With ωB97M-V//ωB97X-D3(BJ), we obtain for the gas-phase dissociative ionization e⁻ + SiMe2(OiPr) → SiMe(OiPr) + CH3⁺ + 2 e⁻ (remark: not checked against measurements) a thermodynamic threshold (T = 0 K) of 11.80 eV. Calculations on H₂ on dehydrated amorphous SiO₂ with strained, exposed Si and 1.4 free OH/nm² (non-dissociative adsorption, θ = 0.69 nm⁻²) with r2SCAN+rVV10 (remark: one small patch, and a learned potential made the glass; the surface is metastable, as it has a lower form) yield a shortest nonbonded H···H distance between adsorbate and surface of 2.12 Å and a largest change in H-H bond length on adsorption of 0.005 Å.